Calculations on the reaction HfCl4 → HfCl3* + Cl* (dissociative adsorption) on bare α-quartz SiO2(0001), closed by siloxane bridges (1.44 nm² cell) with ωB97M-V//r2SCAN+rVV10 (remark: r2SCAN+rVV10 missed its lab check on barriers; a lower path may exist; another bond may react more easily; may be largely strain; the saddle may be that of another motion) yield a ΔE‡_rev of 0.52 eV.